Calculated properties

1. HgZn₃S₃Se (P3m1), Al-for-Zn substitution (AlZn) (site 6 of 6), 1 out of 18: DFT-HSE06 (remark: doubtful) calculated widest DOS gap near the Fermi level EF 1.050 eV
2. Zr₃Nb₂Ge₃ (P6₃/mcm), neutral Nb vacancy (VNb), relative to the pure elements, supercell of 32 atoms: PET-MAD-S 1.6 (machine-learned potential) formation energy E_f 2.2 eV
3. ZrSe₂ (C2/m), Bi-for-Se substitution (BiSe), 1 out of 24: MS0 calculated widest DOS gap near the Fermi level EF 0.343 eV, calculated ε(lowest unoccupied) − ε(highest occupied) 0.000 eV; vs expt.: undoped ZrSe2 (1T, P-3m1): band gap = 1.1 eV
4. (0 1 0) Mg₂CdO₃ surface (Cc), 10.1 Å thin film: DFT-HSE06 mean nearest-neighbour (NN) spacing 1.962 Å, slab thickness d between the centres of the outermost atoms 8.284 Å, separation of the closest pair of atoms 1.861 Å